Simulation summary

Crystal	Space group	Method	Bulk modulus [GPa]
WRuSi	F-43m	DFT-PBEsol	244